{"formula": "hexagonal lanthanum oxysulfide", "case": "-0.75% biaxial strain in the (0001) plane", "xc": "PBE", "E_strain [meV atom⁻¹]": 1.381, "average of the two in-plane principal stresses (tension taken as positive) [GPa]": -1.367}
{"formula": "PbSSnTe", "sg": "C2/m, no. 12", "case": "-0.5% uniaxial strain along [010]", "xc": "LDA", "E_strain [meV atom⁻¹]": 0.131, "axial stress under uniaxial loading (tensile positive) [GPa]": -0.293}
{"formula": "high-temperature clinoenstatite (magnesium metasilicate)", "sg": "C2/c, no. 15", "case": "+2% uniaxial strain along [001]", "xc": "rigid-ion Morse (force field)", "E_strain [meV atom⁻¹]": 2.577, "axial stress under uniaxial loading (tensile positive) [GPa]": 3.816}
{"formula": "HgZn3S2Se2", "sg": "Cm", "case": "+0.75% uniaxial strain along [100]", "xc": "MACE-MPA-0 (machine-learned potential)", "E_strain [meV atom⁻¹]": 0.310, "axial stress under uniaxial loading (tensile positive) [GPa]": 0.564}